Simulation summary

Task: estimate the non-SCC DFTB (tight binding) result for orthorhombic tridymite (SiO₂) [#20] (+3% biaxial strain in the (100) plane).
Answer: E(ε) − E(0) 7.726 meV atom⁻¹ and average in-plane stress (σ_xx + σ_yy)/2 (tensile > 0) 2.859 GPa

Q: What does MACE-MPA-0+D3(BJ) (machine-learned potential) give for alpha-quartz BeF2 [P3121] (+1.5% biaxial strain in the (0001) plane)?
A: The E(ε) − E(0) is 0.980 meV atom⁻¹ and the average in-plane stress (σ_xx + σ_yy)/2 (tensile > 0) is 0.879 GPa.

Task: estimate the PET-OMAD-S (machine-learned potential) result for cubic WS₃ [#221] (+1.2% biaxial strain in the (111) plane).
Answer: E(ε) − E(0) 2.050 meV atom⁻¹ and average in-plane stress (σ_xx + σ_yy)/2 (tensile > 0) 1.125 GPa

Q: What does PET-OMat-S (machine-learned potential) give for rhombohedral Cd₅Sn [#155] (+2% biaxial strain in the (0001) plane)?
A: The E(ε) − E(0) is 2.421 meV atom⁻¹ and the average in-plane stress (σ_xx + σ_yy)/2 (tensile > 0) is 0.654 GPa.

Q: What does DFT-PBEsol give for rhombohedral InGaZnO₄ [#160] (+1.2% biaxial strain in the (0001) plane)?
A: The E(ε) − E(0) is 2.520 meV atom⁻¹ and the average in-plane stress (σ_xx + σ_yy)/2 (tensile > 0) is 3.000 GPa.

Q: What does PET-OMat-S (machine-learned potential) give for zinc-blende GaBi [#216] (+0.8% uniaxial strain along [001])?
A: The E(ε) − E(0) is 0.315 meV atom⁻¹ and the uniaxial stress (tension positive) is 0.320 GPa.

Task: estimate the DFT (r2SCAN) result for tetragonal Pb₃Cd₃S₂Se₄ [#99] (+1.6% biaxial strain in the (110) plane).
Answer: E(ε) − E(0) 4.339 meV atom⁻¹ and average in-plane stress (σ_xx + σ_yy)/2 (tensile > 0) 1.736 GPa

Q: What does MACE-MPA-0 (machine-learned potential) give for orthorhombic CrMn₅GaGe [#38] (+3.6% shear strain between [001] and [010]) (remark: doubtful: it relaxed to a cell whose proportions differ from the given one's by over 8%)?
A: The E(ε) − E(0) is 4.995 meV atom⁻¹ and the shear stress τ is 3.579 GPa.

Task: estimate the MEAM (force field) result for monoclinic Fe₄CoNi [#6] (+2.25% shear strain between [100] and [010]).
Answer: E(ε) − E(0) 1.087 meV atom⁻¹ and shear stress τ 1.336 GPa

Q: What does DFT-PBE give for rhombohedral In₃Ga₄As₃Sb₄ [#160] (+3% uniaxial strain along [0001])?
A: The E(ε) − E(0) is 6.789 meV atom⁻¹ and the uniaxial stress (tension positive) is 2.403 GPa.

Task: estimate the GFN1-xTB (tight binding) result for rhombohedral In₃GaP₄ [#160] (+3% uniaxial strain along [0001], other dimensions held).
Answer: E(ε) − E(0) 8.555 meV atom⁻¹ and uniaxial stress (tension positive) 3.554 GPa

Q: What does PET-OMAD-S+D3(BJ) (machine-learned potential) give for brookite TiO2 [Pbca] (-3% uniaxial strain along [010])?
A: The E(ε) − E(0) is 4.328 meV atom⁻¹ and the uniaxial stress (tension positive) is -4.154 GPa.

Task: estimate the DFT (r2SCAN) result for LuLaRu6Si4 [P6/mmm] (-3% biaxial strain in the (0001) plane) (remark: doubtful).
Answer: E(ε) − E(0) 29.68 meV atom⁻¹

Q: What does PBE+D3(BJ) give for monoclinic B₂NP [#8] (+2.4% uniaxial strain along [001], other dimensions held)?
A: The E(ε) − E(0) is 9.445 meV atom⁻¹ and the uniaxial stress (tension positive) is 13.09 GPa.

Q: What does PET-OMat-S (machine-learned potential) give for Mo4InSe8 [F-43m] (+3% uniaxial strain along [110], other dimensions held)?
A: The E(ε) − E(0) is 6.160 meV atom⁻¹ and the uniaxial stress (tension positive) is 3.005 GPa.

Q: What does MACE-MPA-0 (machine-learned potential) give for orthorhombic LiSr₂Ge₃ [#58] (-2% uniaxial strain along [010])?
A: The E(ε) − E(0) is 2.169 meV atom⁻¹ and the uniaxial stress (tension positive) is -1.384 GPa.